NbAuGa2 [P4/mmm]
functional: DFT (r2SCAN)
mean interband ε2 from 800 to 2500 nm: 17

hexagonal AuNb3C2 [P63/mmc]
functional: DFT (r2SCAN)
remark: metallic, and in good metals electrons carry most of the heat
bulk over shear modulus: 2.41
longitudinal sound speed: 5.92 km/s
transverse sound speed: 3.06 km/s
mean sound speed: 3.42 km/s
Debye temperature: 425 K
minimum lattice thermal conductivity: 1.2 W/(m K)

cubic ZnPt2Zr [Fm-3m]
functional: DFT (r2SCAN)
mean Bader basin volume (Zr): 12.0 Å³
mean Bader basin volume (Pt): 21.2 Å³
mean Bader basin volume (Zn): 11.8 Å³

RbPbFeBr5 [C2/c]
functional: r2SCAN+U+rVV10 shifted to the HSE06 gap
refractive index at 589 nm (at 34° from a): 1.92
refractive index at 589 nm (along b): 1.96
refractive index at 589 nm (at 11° from c): 1.96